Simulation summary

compound  system  method  remark  lower end of the band's harmonic frequency range [cm-1]  highest harmonic frequency in the band [cm-1]
pristine Rh(111)  band of the antisymmetric C-H stretch of CH3 bonded to In (4 modes per cell) at the reacting site after the step InMe3 → InMe2* + Me*, 1.0 nm² cell  r2SCAN+rVV10  such values missed their lab check in r2SCAN+rVV10; the product may have lower forms  3110  3125